{"compound": "V (vanadium)", "space_group": "Im3̄m", "method": "MS2", "D(E) averaged from about 0.4 eV below to about 0.4 eV above E_F [states/eV per atom]": 1.679}
{"compound": "Cs2NiCl5", "space_group": "I4mm", "system": "neutral Cl vacancy (site 2 of 2), 32-atom cell, from the pure elements", "method": "r2SCAN+rVV10", "formation energy [eV]": 0.89}
{"compound": "ZrZnAg₂Se₄", "space_group": "Fmm2", "method": "MN15", "theoretical electronic band gap [eV]": 3.37}
{"compound": "V₇Ta₆", "space_group": "R3̄m", "system": "(101̄1) face, t_film = 8.5 Å", "method": "r²SCAN", "workfunction [eV]": 4.05}
{"compound": "fcc rhodium", "method": "r²SCAN", "remark": "doubtful: the average over energy may be far from the value at the Fermi level itself, and can even change the other way", "D(E) averaged from about 0.4 eV below to about 0.4 eV above E_F [states/eV per atom]": 1.370}
{"compound": "Zr₂S₃", "space_group": "C2/m", "method": "PBEsol", "D(E) averaged from about 0.4 eV below to about 0.4 eV above E_F [states/eV per atom]": 0.399}
{"compound": "Gd2S3", "space_group": "Pnma", "system": "(001) surface, 15.1 Å film", "method": "HSE06", "net magnetic moment μ [μ_B/atom]": 2.80}
{"compound": "Pb₂GeBr₆", "space_group": "P3̄1m", "system": "atomically thin sheet, 2 monolayers", "method": "HSE03", "electron effective mass [m₀]": 0.32}
{"compound": "ZnAu₂At₄", "space_group": "I4̄2m", "method": "HSE06", "theoretical electronic band gap [eV]": 1.01}
{"compound": "RuScSi", "space_group": "P6̄2m", "method": "WC", "D(E) averaged from about 0.4 eV below to about 0.4 eV above E_F [states/eV per atom]": 0.308}
{"compound": "GaInAg₂Sr", "space_group": "Imm2", "method": "PBEsol", "formation energy from the elements [eV per atom]": -0.31}
{"compound": "Bi₂OS₂", "space_group": "C2/m", "method": "rVV10", "volume [Å3/atom]": 24.0}
{"compound": "NbTa₃C", "space_group": "C2/m", "system": "(1 1 0) face, t_film = 12.5 Å", "method": "HSE12s", "remark": "doubtful: it includes the strain energy of another functional's geometry", "surface energy γ [J/m^2]": 3.40}
{"compound": "RhTa", "system": "(001)-oriented film, ~11 Å slab cut parallel to {0001} of the hexagonal parent structure, with Co occupying the outermost Rh sites", "method": "LDA", "theoretical electronic band gap [eV]": 0.00}
{"compound": "Sn₈Ge₄Pb₃Si", "space_group": "Pm", "method": "r²SCAN", "D(E) averaged from about 0.4 eV below to about 0.4 eV above E_F [states/eV per atom]": 0.117, "mixing enthalpy with respect to R3̄m Sn₂GeSi and R3̄m Sn₂GePb [meV atom⁻¹]": 1.649}
{"compound": "ordered Ta₀.₁₂₅Nb₀.₈₇₅", "space_group": "I4/mmm", "system": "neutral N interstitial, supercell size: 32 atoms, chemical potential limit: Ta-rich", "method": "PBEsol", "formation energy [eV]": -2.56}